Simulation summary

[HSE06 on r²SCAN+rVV10 geometries] slab model of the antipolar orthorhombic Pbca ZrO₂ (100) surface (free-standing, 6 cation layers), bare surfaces, 1 × 2 lateral supercell, indices for lattice parameters 10.1, 5.3 and 5.1 Å (remark: not checked against measurements; the k-mesh can miss a band edge): electron affinity (from the bulk band edge, mean of both faces) = 3.05 eV